Simulation summary

Task: estimate the PBEsol+D3(BJ) result for Zn4Sn4PNAs6 (P1) (remark: doubtful: it includes the strain energy of another functional's geometry).
Answer: mixing energy relative to Zn2Sn2PAs3 and Zn2Sn2NAs3 in the C2 structure 13.79 meV/atom